Calculated properties

We ran r²SCAN+rVV10 on the band of the twist of CH2 bonded to C and N (mixed with the rock of CH3 bonded to C; 3 modes per cell) at the reacting site after the step O-H* + Hf(NEtMe)4 → O-Hf(NEtMe)3* + HNEtMe on amorphous SiO2 with 4.1 OH per nm² (1.5 nm² cell) (remark: one small patch, and a learned potential made the glass; the product may have lower forms) and found that its contribution of the assigned motion to the band is 64 %.
We ran r²SCAN+rVV10 on the band of the symmetric Si-Cl stretch of Cl bonded to Si (mixed with the motion of the slab's own bonds; Si-Si stretch of Si bonded to three Cl and Si; one mode per cell) at the reacting site after the step SiHCl3(g) → SiCl3* + H* (at the two atoms of one dimer (bare Si and bare Si)) on clean Si(001)-(2×1) surface (computational cell 2.4 nm² in area) (remark: the product may have lower forms; less sure, as it couples to atoms that were held) and found that its contribution of the assigned motion to the band is 32 %.
We ran r²SCAN+rVV10 on the band of the bend of NH bonded to two Si (the higher in wavenumber of 2 such; 2 modes per cell) at the reacting site after the step N-H* + SiMe2(NMe2)2 → N-SiMe(NMe2)2* + CH4 on β-Si3N4(0001) (NH2: 6.0 nm⁻², NH: 6.0 nm⁻²) (computational cell 1.5 nm² in area) (remark: the product may have lower forms) and found that its contribution of the assigned motion to the band is 73 %.